Crystal, Case, Theory, Distance between the outermost atomic planes [angstrom], Average nearest-neighbor distance at the 6-coordinate dopant site [angstrom], per-atom area change ΔA/A0 [%]
Mo2S2SeTe, "iron dopant on a molybdenum site (Fe_Mo) (next to 3 S, 2 Se and 1 Te) in a sheet, 12.5% Fe", DFT (PBEsol), 3.469, 2.375, -0.281